scalar-relativistic ωB97M-V predicts that an isolated neutral Al–La atom pair (pair energy minus the sum of the isolated-atom energies, lowest state found) (remark: not checked against measurements) has a pair interaction energy at an interatomic distance of 0.6 Å of 778.6 eV, a pair interaction energy at an interatomic distance of 0.7 Å of 469.4 eV, a pair interaction energy at an interatomic distance of 0.8 Å of 293.2 eV, a pair interaction energy at an interatomic distance of 0.9 Å of 193.9 eV, a pair interaction energy at an interatomic distance of 1 Å of 135.0 eV and a pair interaction energy at an interatomic distance of 1.1 Å of 96.56 eV.
r2SCAN with HSE06 band edges gives the Ta$_\text{Cu}$ defect in cuprite cuprous oxide (best-case growth conditions for incorporation, μ_Ta = -6.89 eV and μ_Cu = 0 eV with the elemental standard states as zero) (remark: not checked against measurements) an E$_{f}$(q = +2, E$_{F}$ = E$_{VBM}$) of 6.37 eV, an E$_{f}$(q = +1, E$_{F}$ = E$_{VBM}$) of 6.84 eV, an E$_{f}$(q = 0, E$_{F}$ = E$_{VBM}$) of 7.42 eV, an E$_{f}$(q = -1, E$_{F}$ = E$_{VBM}$) of 8.81 eV, an E$_{f}$(q = -2, E$_{F}$ = E$_{VBM}$) of 10.78 eV and a defect formation energy E^f for a mid-gap Fermi level of 7.42 eV.